| Formula | Case | Method | Remark | Adsorption energy of the intact molecule, negative when bound [eV] |
|---|---|---|---|---|
| Ru(0001) with 1 ML of H in fcc hollow sites | butanethiol adsorbed, 1.01 nm² cell | r²SCAN+rVV10 | not checked against measurements | -0.65 |
| amorphous Ta₂O₅ with 4.7 OH/nm² | (benzene)(1,3-cyclohexadiene)ruthenium adsorbed, 1.27 nm² cell | optB88-vdW//r²SCAN+rVV10 | not checked against measurements; one patch of a glass that a learned potential made; the slab has a lower form | -1.39 |
| bare TiSi₂(001) in the C54 phase | H2O adsorbed on a full inhibitor layer of (dimethylamino)trimethylsilane (bound by SiMe3(NMe2) → SiC3H9* + C2H6N*; 1.3 per nm²), 1.57 nm² cell | rev-vdW-DF2//r²SCAN+rVV10 | r2SCAN+rVV10 missed its lab check on layers' densities and losses; the slab has a lower form | -0.65 |
| TiN (100), bare | (1-ethyl-1,4-cyclohexadiene)(ethylbenzene)ruthenium adsorbed on a full inhibitor layer of 3-hexyne (bound by hexyne → C6H9* + ½ H2; 2.8 per nm²), less one molecule per cell,, 1.78 nm² cell | r²SCAN+rVV10 | not checked against measurements | -1.04 |
| bare Cu(111) | tetrakis(dimethylamido)hafnium adsorbed on a full inhibitor layer of hexafluoroacetylacetone (enol) (bound by Hhfac → C5HO2F6* + ½ H2; 2.7 per nm²), less one molecule per cell,, 1.48 nm² cell | r²SCAN+rVV10 | not checked against measurements; the inhibitors move aside, over an unknown barrier | -1.17 |
| a-MoO₃ surface (4.1 OH nm⁻²) representing the native oxide of molybdenum | tetrakis(dimethylamido)hafnium adsorbed on a full inhibitor layer of ethanol (bound by EtOH + OH* → C2H5O* + H2O; 3.4 per nm²), 1.46 nm² cell | rev-vdW-DF2//r²SCAN+rVV10 | not checked against measurements; includes a rearrangement of the surface; one patch of a glass that a learned potential made | -1.32 |
| amorphous Si₃N₄ with 4.3 NH₂ and 4.3 NH per 100 Å² of surface | MoO2Cl2 adsorbed on a full inhibitor layer of butylamine (bound by BuNH2 → C4H11N*; 1.7 per nm²), less one molecule per cell,, 1.16 nm² cell | optB88-vdW//r²SCAN+rVV10 | not checked against measurements; one patch of a glass that a learned potential made; the slab has a lower form | -1.67 |
| amorphous SiO₂ with 4.1 OH/nm² | Hf(NO3)4 adsorbed on a full inhibitor layer of bis(dimethylamino)dimethylsilane (bound by SiMe2(NMe2)2 + H* → SiC4H12N* + C2H7N; 2.1 per nm²), 1.45 nm² cell | r²SCAN+rVV10 | not checked against measurements; one patch of a glass that a learned potential made; the slab has a lower form | -0.55 |
| bare W(110) | tetrakis(ethylmethylamido)hafnium adsorbed on a full inhibitor layer of butanal (bound by butanal → C4H7O* + ½ H2; 4.0 per nm²), 1.48 nm² cell | rev-vdW-DF2//r²SCAN+rVV10 | not checked against measurements | -0.58 |
| amorphous Al₂O₃ with 7.2 OH/nm² | dicarbonyl(methylcyclopentadienyl)(nitrosyl)molybdenum adsorbed on a full inhibitor layer of aniline (bound by aniline + OH* → C6H6N* + H2O; 4.5 per nm²), 1.11 nm² cell | HSE06-D3(BJ)//r²SCAN+rVV10 | not checked against measurements; one patch of a glass that a learned potential made; the slab has a lower form | -0.64 |
| amorphous HfO₂ with 6.7 OH/nm² | (cyclopentadienyl)tris(dimethylamido)hafnium adsorbed on a full inhibitor layer of 1,3-dimethylimidazol-2-ylidene (bound by IMe + H* → C5H9N2*; 0.8 per nm²), 1.19 nm² cell | ωB97M-V//r²SCAN+rVV10 | not checked against measurements; it binds more strongly between the inhibitors; one patch of a glass that a learned potential made | -1.43 |
| bare molybdenum(110) | Mo(CO)6 adsorbed on a full inhibitor layer of 1-hexyne (bound by BuCCH → C6H9* + ½ H2; 5.9 per nm²), less one molecule per cell,, 1.54 nm² cell | rev-vdW-DF2//r²SCAN+rVV10 | not checked against measurements | -0.34 |
| bare Si0.5Ge0.5(100), with buckled dimers (p(2×2)) | Si2H6 adsorbed, 1.22 nm² cell | rev-vdW-DF2//r²SCAN+rVV10 | not checked against measurements; one random arrangement of the alloy | -0.53 |
| amorphous WO₃ with an OH density of 4.1 nm⁻², as a model of native W oxide | tetrakis(dimethylamido)hafnium adsorbed, 1.46 nm² cell | rev-vdW-DF2//r²SCAN+rVV10 | not checked against measurements; one patch of a glass that a learned potential made | -1.63 |
| bare platinum(111) | dichlorobis(cyclopentadienyl)hafnium adsorbed, 1.07 nm² cell | RPBE//r²SCAN+rVV10 | not checked against measurements; a lower, reacted state exists; its electronic state is in doubt | 1.05 |
| amorphous TiO₂ with 4.1 OH/nm² | MoCl5 adsorbed on a full inhibitor layer of acetic acid (bound by AcOH + OH* → C2H3O2* + H2O; 4.1 per nm²), 1.46 nm² cell | r²SCAN+rVV10 | not checked against measurements; one patch of a glass that a learned potential made | -1.09 |
| θ-TaN(0001), with a full layer of NH in the places of the next N | H2 adsorbed, 0.89 nm² cell | RPBE//r²SCAN+rVV10 | not checked against measurements; its electronic state is in doubt | 0.04 |
| 2×1-reconstructed Si(100) with both atoms of each dimer terminated by one Cl apiece | PH3 adsorbed, 1.18 nm² cell | ωB97M-V//r²SCAN+rVV10 | not checked against measurements | -0.16 |